Substitutional Li on the Zr site in HZO (HfZrO4) (P21, #4) (ordered alloy, elemental reference states for all atomic chemical potentials) was studied in rev-vdW-DF2 with HSE06 band edges (remark: not checked against measurements), where its ΔHf (EF = E_VBM + Eg/2) equals 6.03 eV and its thermodynamically stable charge state at EF = E_VBM + Eg/2 equals -3 e. Interstitial Co in rhombohedral LaAlO3 (R-3c) (with the pure elements as reservoirs) was studied in hybrid DFT (HSE06) (remark: a lower state may be missing; a hybrid suits this metal reservoir poorly; not checked against measurements), where its ΔHf (EF = E_VBM + Eg/2) equals 3.81 eV, its thermodynamically stable charge state at EF = E_VBM + Eg/2 equals 1 e, its formation energy (charge +3, Fermi level at VBM) equals -1.91 eV, its formation energy (charge +2, Fermi level at VBM) equals -1.10 eV, its formation energy (charge +1, Fermi level at VBM) equals 1.07 eV and its formation energy (charge 0, Fermi level at VBM) equals 5.30 eV. Within hybrid DFT (HSE06), Co on Zn's site in MgZn3Se4 (P-43m) (an ordered alloy, with the pure elements as reservoirs) (remark: a hybrid suits this metal reservoir poorly; not checked against measurements) is found to have a ΔHf (EF = E_VBM + Eg/2) of 0.22 eV, a thermodynamically stable charge state at EF = E_VBM + Eg/2 of 0.00 e and a formation energy (charge 0, Fermi level at VBM) of 0.22 eV. Substitutional vanadium on the Al site in B3 aluminium phosphide (μi = μi(pure element) for every species) was studied in r²SCAN with HSE06 band edges (remark: not checked against measurements), where its ΔHf (EF = E_VBM + Eg/2) equals 1.16 eV and its thermodynamically stable charge state at EF = E_VBM + Eg/2 equals 0.00 e. Within r²SCAN+rVV10 with HSE06 band edges, K at an interstitial site in rhombohedral bismuth triselenide (R-3m, #166) (μi = μi(pure element) for every species) (remark: a lower state may be missing; not converged with the cell's size; not checked against measurements) is found to have a ΔHf (EF = E_VBM + Eg/2) of -1.21 eV and a thermodynamically stable charge state at EF = E_VBM + Eg/2 of 1 e. Au at an interstitial site in ceria (cerium(IV) oxide) (Fm-3m, #225) (μi = μi(pure element) for every species) was studied in r²SCAN with HSE06 band edges (remark: a lower state may be missing; not checked against measurements), where its ΔHf (EF = E_VBM + Eg/2) equals 4.54 eV and its thermodynamically stable charge state at EF = E_VBM + Eg/2 equals 1 e. Within hybrid DFT (HSE06), substitutional Bi on the Cd site in greenockite (cadmium(II) sulfide) (μi = μi(pure element) for every species) (remark: not checked against measurements) is found to have a ΔHf (EF = E_VBM + Eg/2) of 1.44 eV, a thermodynamically stable charge state at EF = E_VBM + Eg/2 of 1 e and a formation energy (charge +1, Fermi level at VBM) of 0.33 eV. Within rev-vdW-DF2 with HSE06 band edges, substitutional Zr on the La site in bixbyite lanthanum(III) oxide (Wyckoff 8a site with 6 O neighbours, mean distance 2.45 Å, chemical potentials set to the elemental phases) (remark: a lower state may be missing; not checked against measurements) is found to have a ΔHf (EF = E_VBM + Eg/2) of -0.43 eV and a thermodynamically stable charge state at EF = E_VBM + Eg/2 of 1 e. Within rev-vdW-DF2 with HSE06 band edges, Ag at an interstitial site in stibnite antimony(III) sulfide (Pnma, #62) (μi = μi(pure element) for every species) (remark: a lower state may be missing; not checked against measurements) is found to have a ΔHf (EF = E_VBM + Eg/2) of 0.66 eV and a thermodynamically stable charge state at EF = E_VBM + Eg/2 of 1 e. C at an interstitial site in BiSbTe3 (P2/m, #10) (ordered alloy, elemental reference states for all atomic chemical potentials) was studied in rev-vdW-DF2 with HSE06 band edges (remark: an unsure finite-size correction; a lower state may be missing; not checked against measurements), where its ΔHf (EF = E_VBM + Eg/2) equals 3.70 eV and its thermodynamically stable charge state at EF = E_VBM + Eg/2 equals -2 e. Nb on Al's site in InAlP2 (P-4m2) (with the pure elements as reservoirs) was studied in rev-vdW-DF2 with HSE06 band edges (remark: not checked against measurements), where its ΔHf (EF = E_VBM + Eg/2) equals 2.21 eV and its thermodynamically stable charge state at EF = E_VBM + Eg/2 equals 0.00 e. Substitutional Pt on the Ga site in Ga7AlAs8 (F-43m, #216) (ordered alloy, Wyckoff position 4a, coordinated by 4 As at an average distance of 2.46 Å, chemical potentials referenced to the elemental phases) was studied in r²SCAN with HSE06 band edges (remark: not checked against measurements), where its ΔHf (EF = E_VBM + Eg/2) equals 1.90 eV and its thermodynamically stable charge state at EF = E_VBM + Eg/2 equals 0.00 e. Within rev-vdW-DF2 with HSE06 band edges, Mn at an interstitial site in In4AsP3 (P-43m, #215) (ordered alloy, elemental reference states for all atomic chemical potentials) (remark: a lower state may be missing; not checked against measurements) is found to have a ΔHf (EF = E_VBM + Eg/2) of 1.09 eV and a thermodynamically stable charge state at EF = E_VBM + Eg/2 of 2 e. Within r²SCAN with HSE06 band edges, substitutional Rh on the Mg site in MgZn7Se8 (F-43m, #216) (ordered alloy, elemental reference states for all atomic chemical potentials) (remark: not checked against measurements) is found to have a ΔHf (EF = E_VBM + Eg/2) of 3.55 eV and a thermodynamically stable charge state at EF = E_VBM + Eg/2 of 0.00 e. Within hybrid DFT (HSE06), substitutional La on the Ga site in Ga3AlP4 (P-43m, #215) (ordered alloy, elemental reference states for all atomic chemical potentials) (remark: a hybrid suits this metal reservoir poorly; not checked against measurements) is found to have a ΔHf (EF = E_VBM + Eg/2) of 0.40 eV, a thermodynamically stable charge state at EF = E_VBM + Eg/2 of 0.00 e and a formation energy (charge 0, Fermi level at VBM) of 0.40 eV. Within hybrid DFT (HSE06), substitutional Mn on the Ta site in ferroelectric lithium tantalate (μi = μi(pure element) for every species) (remark: a hybrid suits this metal reservoir poorly; not checked against measurements) is found to have a ΔHf (EF = E_VBM + Eg/2) of 5.55 eV, a thermodynamically stable charge state at EF = E_VBM + Eg/2 of -1 e, a formation energy (charge +2, Fermi level at VBM) of 4.92 eV, a formation energy (charge +1, Fermi level at VBM) of 5.96 eV, a formation energy (charge 0, Fermi level at VBM) of 7.07 eV and a formation energy (charge -1, Fermi level at VBM) of 8.27 eV.